La4Sc4SeS (C2/m), on the lattice of La4Al4SeS
functional: r2SCAN
lowest optical phonon at the zone centre (negative if imaginary): -62.62 cm⁻¹

Bi1 P1 S1 Te2 (P2/m, no. 10)
functional: LDA
lowest optical phonon at the zone centre (negative if imaginary): -86.26 cm⁻¹

Hf1 Mo2 S8 W1 (P-6m2, no. 187)
functional: rVV10
lowest optical phonon at the zone centre (negative if imaginary): 14.57 cm⁻¹

C1 Sc1 Y1 (P2/m, no. 10), under uniaxial strain of +2.4% in the [010] direction, other dimensions fixed
functional: PBEsol
lowest optical phonon at the zone centre (negative if imaginary): 126.4 cm⁻¹

tetragonal perovskite barium metaplumbate, -2% (100) biaxial strain
functional: MACE-MPA-0 (machine-learned potential)
lowest optical phonon at the zone centre (negative if imaginary): -82.82 cm⁻¹

Hf2 Mo1 (Cmcm, no. 63), lattice parameters set to Ta2Mo values
functional: r2SCAN
lowest optical phonon at the zone centre (negative if imaginary): 77.38 cm⁻¹

In2Al2PAs3 (P3m1), -2.4% biaxial strain in the (10-10) plane
functional: HSE06
lowest optical phonon at the zone centre (negative if imaginary): 40.70 cm⁻¹

HfSeH2 (R3m)
functional: PBEsol
lowest optical phonon at the zone centre (negative if imaginary): 169.6 cm⁻¹

Au2 Mg1 Ta1 (P4/mmm, no. 123)
functional: PBEsol
lowest optical phonon at the zone centre (negative if imaginary): 77.57 cm⁻¹
resistivity from phonons at 300 K (in the basal plane): 11.92 μΩ cm
resistivity from phonons at 300 K (along c): 22.13 μΩ cm
electron-phonon coupling constant λ: 0.560
electrons' mean free path at 300 K: 7.086 nm

A15 V3Au (Pm-3n, no. 223)
functional: MACE-MPA-0 (machine-learned potential)
lowest optical phonon at the zone centre (negative if imaginary): 72.66 cm⁻¹

Ag1 Cd2 Cl2 F4 Tl1 (I4mm, no. 107), under 1 GPa pressure
functional: PBEsol
lowest optical phonon at the zone centre (negative if imaginary): -85.95 cm⁻¹

Cs1 H4 K1 Rb2 (Cmmm, no. 65)
functional: BEEF-vdW
lowest optical phonon at the zone centre (negative if imaginary): 40.77 cm⁻¹

Ba3In2O6 (I4/mmm), +1% uniaxial strain along [110]
functional: r2SCAN
lowest optical phonon at the zone centre (negative if imaginary): 57.44 cm⁻¹
mean electronic relative permittivity: 4.262
long-wavelength refractive index (mean over directions): 2.064

O4 Si1 Sn1 (P2/c, no. 13)
functional: rigid-ion Morse (force field)
lowest optical phonon at the zone centre (negative if imaginary): 119.8 cm⁻¹

rock-salt indium phosphide (Fm-3m, no. 225), -0.5% (110) biaxial strain
functional: r2SCAN
lowest optical phonon at the zone centre (negative if imaginary): 157.6 cm⁻¹

As1 Cs1 Zn1 (P-6m2, no. 187)
functional: HSE06
lowest optical phonon at the zone centre (negative if imaginary): 60.31 cm⁻¹